compound & case & theory & remark & adsorption energy for molecular (undissociated) adsorption, negative if favourable [eV] \\
\hline
amorphous SiO2 with 4.1×10¹⁴ OH/cm² & bis(ethylcyclopentadienyl)ruthenium adsorbed on a full inhibitor layer of bis(dimethylamino)dimethylsilane (bound by SiMe2(NMe2)2 + H* → SiC4H12N* + C2H7N; 2.1 per nm²), less one molecule per cell,, 1.45 nm² cell & HSE06-D3(BJ)//r2SCAN+rVV10 & not checked against measurements; one patch of a glass that a learned potential made; the reference layer relaxed to a lower form; the slab has a lower form & -1.04 \\
bare TiSi2(001) in the C54 phase & tetrakis(dimethylamido)hafnium adsorbed on a full inhibitor layer of butanethiol (bound by BuSH → C4H9S* + H*; 5.1 per nm²), less one molecule per cell,, 1.57 nm² cell & optB88-vdW//r2SCAN+rVV10 & not checked against measurements; includes a rearrangement of the surface; the slab has a lower form & -0.91 \\
OH-covered Cu2O(100) (5.6 bridging OH per nm²), a model for native Cu oxide & tricarbonyl(trimethylenemethane)ruthenium adsorbed, 1.43 nm² cell & r2SCAN+rVV10 & not checked against measurements & -0.72 \\
non-crystalline Si3N4 with 4.3 surface NH2 and 4.3 surface NH per square nanometer & tetrakis(ethylmethylamido)hafnium adsorbed on a full inhibitor layer of butanal (bound by butanal → C4H8O*; 0.9 per nm²), 1.16 nm² cell & r2SCAN+rVV10 & not checked against measurements; crowded by its periodic images; one patch of a glass that a learned potential made; the slab has a lower form & -1.30 \\
amorphous HfO2 with 6.7×10¹⁴ OH/cm² & (cyclopentadienyl)tris(dimethylamido)hafnium adsorbed on a full inhibitor layer of hexafluoroacetylacetone (enol) (bound by Hhfac + OH* → C5HO2F6* + H2O; 2.5 per nm²), less one molecule per cell,, 1.19 nm² cell & rev-vdW-DF2//r2SCAN+rVV10 & not checked against measurements; one patch of a glass that a learned potential made; the reference layer relaxed to a lower form & -0.82 \\
bare Cu(111) slab & tetrakis(dimethylamido)hafnium adsorbed on a full inhibitor layer of 1,3-dimethylimidazol-2-ylidene (bound by IMe → C5H7N2* + ½ H2; 3.4 per nm²), less one molecule per cell,, 1.48 nm² cell & rev-vdW-DF2//r2SCAN+rVV10 & not checked against measurements & -0.84 \\
bare Ru(0001) slab & (benzene)(1,3-cyclohexadiene)ruthenium adsorbed on a full inhibitor layer of (dimethylamino)trimethylsilane (bound by SiMe3(NMe2) → SiC5H14N* + ½ H2; 1.9 per nm²), less one molecule per cell,, 1.57 nm² cell & optB88-vdW//r2SCAN+rVV10 & not checked against measurements & -1.75 \\
amorphous Al2O3 with 7.2×10¹⁴ OH/cm² & MoCl5 adsorbed on a full inhibitor layer of acetylacetone (enol) (bound by Hacac + OH* → C5H7O2* + H2O; 3.6 per nm²), 1.11 nm² cell & HSE06-D3(BJ)//r2SCAN+rVV10 & not checked against measurements; one patch of a glass that a learned potential made; the adsorbed precursor is ionized, so this holds only at about one per cell; the slab has a lower form & -0.97 \\
bare W(110) slab & tetrakis(dimethylamido)hafnium adsorbed on a full inhibitor layer of thiophene (bound by thiophene → C4H4S*; 2.7 per nm²), 1.48 nm² cell & optB88-vdW//r2SCAN+rVV10 & not checked against measurements & -1.14 \\
amorphous Ta2O5 with 4.7×10¹⁴ OH/cm² & H2O adsorbed on a full inhibitor layer of butanethiol (bound by BuSH + OH* → C4H9S* + H2O; 3.1 per nm²), 1.27 nm² cell & optB88-vdW//r2SCAN+rVV10 & r2SCAN+rVV10 missed its lab check on layers' densities and losses; one patch of a glass that a learned potential made; the slab has a lower form & -0.82 \\
bare Mo(110) slab & triethylaluminium adsorbed on a full inhibitor layer of aniline (bound by aniline → C6H6N* + ½ H2; 2.6 per nm²), 1.54 nm² cell & rev-vdW-DF2//r2SCAN+rVV10 & not checked against measurements & -0.90 \\
hydroxylated monoclinic ZrO2(-111), with 4.5 bridging OH per nm², carrying the product of O-H* + MoO2Cl2 → O-MoO2Cl* + HCl & H2 adsorbed, 1.33 nm² cell & ωB97M-V//r2SCAN+rVV10 & not checked against measurements; the precursor's own reaction is doubtful & -0.21 \\
Mo native oxide, modeled as a-MoO3 with 4.1 OH/nm² & trimethoxy(propyl)silane adsorbed, 1.46 nm² cell & rev-vdW-DF2//r2SCAN+rVV10 & not checked against measurements; one patch of a glass that a learned potential made & -0.98 \\
bare TiN(100) & MoO2Cl2 adsorbed on a full inhibitor layer of 3-hexyne (bound by hexyne → C6H9* + ½ H2; 2.8 per nm²), 1.78 nm² cell & optB88-vdW//r2SCAN+rVV10 & not checked against measurements; its electronic state is in doubt & -2.97 \\
bare Pt(111) slab & tetrakis(dimethylamido)hafnium adsorbed on a full inhibitor layer of acetylacetone (enol) (bound by Hacac → C5H7O2* + ½ H2; 2.4 per nm²), less one molecule per cell,, 1.67 nm² cell & optB88-vdW//r2SCAN+rVV10 & not checked against measurements & -1.35 \\